{"formula": "α-aluminium oxide", "case": "Hf–Zr defect pair (Hf_Al–Zr_Al), charge -1, spin 1/2, about C1 symmetry, nucleus: O with 2 Al at 1.74 to 1.82 Å, 1 Hf at 2.09 Å and 1 Zr at 2.11 Å, 2.11 Å from the atom with the most spin", "xc": "r2SCAN on HSE06 geometries", "quadrupolar coupling constant χ of oxygen-17 [MHz]": -2.28, "Voronoi atomic spin population ρ [electrons]": 0.050}